{"compound": "MgAl2S4", "space_group": "C2/m, monoclinic", "method": "r²SCAN+rVV10", "formation energy [eV/atom]": -1.4}
{"compound": "Li2PoO3", "space_group": "C2/c, monoclinic", "method": "r²SCAN", "density [g/cm³]": 6.48, "energy above competing phases [meV/atom]": 97, "cohesive energy [eV/atom]": 3.85}
{"compound": "ZnSe2O4", "space_group": "C2, monoclinic", "method": "r²SCAN+rVV10", "volume [Å³/atom]": 17}
{"compound": "In(SH)S", "space_group": "Pmn2_1, orthorhombic", "method": "r²SCAN", "electronic permittivity by r2SCAN": 6.68}
{"compound": "BaZnF4", "space_group": "Cmc21", "method": "r²SCAN", "formation energy [eV/atom]": -3.4}
{"compound": "Ba3In9BiTe2", "space_group": "I4/mmm", "method": "r²SCAN+rVV10", "width of the hyperbolic range of photon energy [eV]": 0.09, "chroma C*": 4, "lightness L*": 90, "redness a*": 0.00, "yellowness b*": 4, "least plasma energy over polarisations [eV]": 0.15}
{"compound": "KCuThSe3", "space_group": "Cmcm, orthorhombic", "method": "HSE06", "calculated least direct gap [eV]": 2.58}
{"compound": "CaPtO3", "space_group": "Cmcm, orthorhombic", "method": "HSE06", "calculated least direct gap [eV]": 3.26, "density [g/cm³]": 8.29, "energy above competing phases [meV/atom]": 12}
{"compound": "ScRh2In", "space_group": "Fm-3m, cubic", "method": "r²SCAN", "phonon-limited resistivity at 300 K along the best direction in r2SCAN [μΩ cm]": 8.82, "ratio of the highest to the lowest resistivity by direction in r2SCAN": 1, "phonon-limited resistivity at 77 K by Ziman's formula in r2SCAN [μΩ cm]": 1.32, "rise of the phonon-limited resistivity with temperature at 300 K in r2SCAN [% per K]": 0.36, "Drude lifetime of the electrons at 300 K [fs]": 56.4, "plasma energy in r2SCAN [eV]": 3.14}
{"compound": "defect chalcopyrite ZnIn2Te4", "method": "HSE06", "calculated least direct gap [eV]": 1.73, "calculated band gap with spin-orbit coupling [eV]": 1.42, "lab value": "smallest direct gap = 1.87 eV (reflectivity), band gap = 1.4 eV (indirect, photoconductivity)"}
{"compound": "Sr2LuSbO6", "space_group": "Fm-3m, cubic", "method": "r²SCAN", "electronic permittivity": 3.74, "lowest optical vibration at Γ [cm⁻¹]": -163, "highest vibration at Γ, with the longitudinal shift [cm⁻¹]": 821}
{"compound": "CuTe", "space_group": "Cmcm, orthorhombic", "method": "r²SCAN+rVV10", "net magnetic moment [μB/atom]": 0.0}